Task: estimate the r2SCAN+rVV10 result for Ag2GeTeS2 (space group Cmc21).
Answer: elastic shear modulus 13 GPa and E-modulus 37 GPa

Task: estimate the r2SCAN+rVV10 result for MgLi$_5$ (space group Amm2, no. 38).
Answer: elastic shear modulus 7 GPa and E-modulus 19 GPa

Q: What does r2SCAN+rVV10 give for MnB11S12O54 (space group P1)?
A: The elastic shear modulus is 33 GPa and the E-modulus is 77 GPa.

Q: What does DFT (PBEsol) give for Ag$_2$GeO$_3$ (space group P2$_1$2$_1$2$_1$, no. 19)?
A: The elastic shear modulus is 18 GPa and the E-modulus is 51 GPa.

Task: estimate the DFT (r2SCAN) result for Nb$_2$Ca$_4$O$_9$ (space group P2$_1$/c, no. 14).
Answer: elastic shear modulus 71 GPa and E-modulus 181 GPa

Task: estimate the r2SCAN+rVV10 result for Y4Se5S (space group C2/m).
Answer: elastic shear modulus 25 GPa and E-modulus 64 GPa

Task: estimate the r2SCAN+rVV10 result for BaRh4As12 (space group Im-3).
Answer: elastic shear modulus 72 GPa and E-modulus 181 GPa

Q: What does r2SCAN+rVV10 give for CaCs$_2$Br$_4$ (space group I4/mmm, no. 139)?
A: The elastic shear modulus is 7 GPa and the E-modulus is 19 GPa.

Task: estimate the r2SCAN+rVV10 result for MgHgCd2Se4 (space group I-42m).
Answer: elastic shear modulus 15 GPa and E-modulus 40 GPa

Task: estimate the DFT (r2SCAN) result for Y3SbO6 (space group R-3).
Answer: elastic shear modulus 55 GPa and E-modulus 147 GPa

Task: estimate the r2SCAN+rVV10 result for SnTi$_4$Se$_8$ (space group P$\bar{3}$m1, no. 164).
Answer: elastic shear modulus 26 GPa and E-modulus 65 GPa

Q: What does r2SCAN+rVV10 give for AlCsO$_2$ (space group Fd$\bar{3}$m, no. 227)?
A: The elastic shear modulus is 53 GPa and the E-modulus is 137 GPa.

Task: estimate the DFT (r2SCAN) result for Ta$_3$TiSi$_2$ (space group Fmm2, no. 42).
Answer: elastic shear modulus 132 GPa and E-modulus 327 GPa

Q: What does DFT (PBEsol) give for Ti3GaC (space group Cmcm)?
A: The elastic shear modulus is 111 GPa and the E-modulus is 270 GPa.

Q: What does DFT (r2SCAN) give for Ga$_2$Zr$_4$S (space group C2/m, no. 12)?
A: The elastic shear modulus is 57 GPa and the E-modulus is 149 GPa.

Q: What does DFT (r2SCAN) give for NiCr$_3$ (space group Cmmm, no. 65)?
A: The elastic shear modulus is 85 GPa and the E-modulus is 208 GPa.